Calculated properties

Calculations on cubic ScZrFe4 (F-43m) (double counting: fixed, bands: r2scan, kelvin: 600) with r²SCAN+DMFT at 600 K with a fixed double counting, paramagnetic yield a paramagnet's gap by DMFT of 0.0 eV, a paramagnet's largest lasting local moment along one axis by DMFT of 0.84 μB and a largest instantaneous local moment along one axis by DMFT of 1.98 μB.

With r²SCAN+U, we obtain for triclinic CaNiMoO4(O2) (P-1) a largest atomic moment of 1.66 μB, a magnetisation of 0.00 T and a lead of parallel spins over the best other order of -18 meV per magnetic atom.

Calculations on triclinic SiSO4 (P1) with r²SCAN+rVV10 yield a density of 2.74 g/cm³.

Calculations on tetragonal LiOsO4 (I-4m2) with DFT (r2SCAN) yield a formation energy of -1.30 eV per atom.

Calculations on orthorhombic W4MnSi2 (Ima2) with DFT (r2SCAN) yield a formation energy of -0.06 eV per atom.

With r²SCAN+rVV10, we obtain for FeGa3O6 (C2/c) a magnetic moment of 0.00 μB per atom.

With hybrid DFT (HSE06), we obtain for trigonal Cu3FeGaRh3O9 (P3m1) a formation energy of -1.09 eV per atom.

Calculations on the (10-11) facet of hexagonal Ca3Ni5 (P63/mmc) with DFT (r2SCAN) yield a surface energy of 1.09 J/m².

Calculations on AuSnF3 (P-1) with r²SCAN+rVV10 yield a calculated band gap of 0.00 eV.

Calculations on tetragonal Cu3FeIn2Te6 (P-4m2) with r²SCAN+rVV10 yield a largest atomic moment of 3.42 μB, a magnetisation of 0.00 T and a lead of parallel spins over the best other order of -301 meV per magnetic atom.

With DFT (r2SCAN), we obtain for monoclinic BaInNb2N5 (P21) a magnetic moment of 0.00 μB per atom.

With DFT (PBEsol), we obtain for trigonal Y10TiB16O3 (P-3m1) a volume of 11.8 Å³ per atom.